formula & symmetry & case & method & result & observed \\
\hline
MnFeCo2 & Imm2 & (010) surface, 6.0 Å film & DFT (PBEsol) & average nearest-neighbor distance ⟨d$_{NN}$⟩ 2.390 angstrom; slab thickness between the outermost nuclei 4.091 angstrom; smallest interatomic separation 2.350 angstrom & - \\
low cristobalite (silicon dioxide) & - & (001)-oriented surface, 10.6 Å slab & MACE-MPA-0+D3(BJ) (machine-learned potential) & surface energy per unit area 2.09 J/m2 & SiO2 (amorphous, fused silica): mean surface energy 0.3 J/m² (approximate, solid-vapour) \\
KBa3 & P63/mmc & - & DFT (r2SCAN) & calculated energy band gap 0.00 eV & - \\
ZrTiSe3Te & Pm & neutral Se vacancy (site 2 of 3), 24-atom cell & PBE+D3(BJ) & mean radial displacement of the defect's first coordination shell (positive outward) 0.330 angstrom; maximum displacement of a host atom from its unrelaxed position 0.352 angstrom & - \\